Q: What does HSE06 on r²SCAN geometries give for an O atom (bonded to 2 In, 1 Ga and 1 Zn; 2.95 Å from the defect) at an O vacancy holding one H (charge +1; as H on metal; the missing O was bonded to 2 In and 1 Ga; nearest metals Ga at 1.8 Å, In at 2.3 Å, In at 2.4 Å, Ga at 3.3 Å and Zn at 3.4 Å) in reduced-density amorphous InGaZnO$_{4}$ (ρ = 4.75 g cm⁻³) (remark: such values missed their lab check; a learned potential made the glass; the sign means little, as η is near 1)?
A: The ¹⁷O C_Q is 2.64 MHz.